First-principles data

o-BH4Li was studied in r2SCAN, where its formation energy per atom equals -0.37 eV/atom. When it is measured, the formation enthalpy is -191 kJ/mol (orthorhombic).